Computed values

Compound, Functional, Remark, Single-path hopping rate in the most favorable direction at 25 °C [s⁻¹], Single-path hopping rate in the most favorable direction at 100 °C [s⁻¹], Single-path hopping rate in the most favorable direction at 250 °C [s⁻¹], Single-path hopping rate in the most favorable direction at 400 °C [s⁻¹]
single Cu adatom on the Cu_0.75Cr_0.25 surface alloy on Cu(100) (alloyed in the top layer only), transition-state theory on r²SCAN+rVV10 with PBEsol's prefactor, not checked against measurements; the added element's arrangement is assumed, 140, 18000, 4.4e+06, 9.5e+07